| crystal | system | theory | remark | E$_f$ (q = +1) [eV] | E$_f$ (q = -1) [eV] |
|---|---|---|---|---|---|
| N on O's site in amorphous InGaZnO4 of low density (5.53 g/cm³) | at an O site originally bonded to Zn at 2.07 Å, In at 2.09 Å, In at 2.15 Å, Zn at 2.17 Å, Fermi level at the conduction band minimum, against ½N2 and ½O2 | DD-PBE0 | a learned potential made the glass; not checked against measurements, and a related check on crystals missed; one site in one model | 6.30 | 3.59 |